Crystal, Symmetry, System, Theory, Remark, N Bader charge averaged over 2 atoms located 3.1 Å from the center of the defect [e], N Bader charge averaged over 2 atoms located 3.4 Å from the center of the defect [e], Bader charge of one Si atom 3.4 Å from the defect center [e], Bader charge of one N atom 3.6 Å from the defect center [e], Si Bader charge averaged over 2 atoms located 3.7 Å from the center of the defect [e]
beta-Si3N4, P63/m, "Mg on Si's site next to a vacancy of N, charge -1, on the N site with 3 Si at 1.73 Å", DFT (r2SCAN), the vacancy's electrons may be shared out unevenly, -2.30, -2.31, 3.08, -2.31, 3.08